Task: estimate the rev-vdW-DF2 result for triclinic Ta2O5 in P-1 (at the lattice parameters of V2O5).
Answer: mean electron effective mass 0.91 m_e

Q: What does PBEsol give for Pb2AlNbO6 in Fm-3m?
A: The mean electron effective mass is 0.56 m_e.

Task: estimate the PBEsol result for orthorhombic Y2Ga4AlInN8 in Amm2.
Answer: mean electron effective mass 0.20 m_e

Q: What does r2SCAN+D3(BJ) give for C16H6Cl2N4 in P21/c (at 1 GPa) (remark: doubtful: the cell may not be fully relaxed)?
A: The mean electron effective mass is 2.04 m_e.

Q: What does mTASK give for MgHg2ZnTe4 in P3m1?
A: The mean electron effective mass is 0.09 m_e.

Task: estimate the LDA result for C4H2N10O7 in Pc (remark: doubtful).
Answer: mean electron effective mass 7.66 m_e

Task: estimate the AM05 result for orthorhombic Rb3ReO4 in Imm2.
Answer: mean electron effective mass 2.17 m_e

Task: estimate the r²SCAN result for rhombohedral YIn3Ge4O14 in R-3m.
Answer: mean electron effective mass 0.25 m_e

Task: estimate the r2SCAN+D3(BJ) result for ZnSnS3 in R-3.
Answer: mean electron effective mass 0.18 m_e

Q: What does PBEsol give for hexagonal Ba3RhC3N3 in P63/m (at a pressure of 8 GPa)?
A: The mean electron effective mass is 0.73 m_e.

Q: What does LDA give for hexagonal ScInS2 in P63/mmc (-1% (10-10) biaxial strain)?
A: The mean electron effective mass is 0.40 m_e.

Task: estimate the PBEsol result for 2H-BaNiO3 in P63/mmc (-2% biaxial strain in the (0001) plane).
Answer: mean electron effective mass 1.18 m_e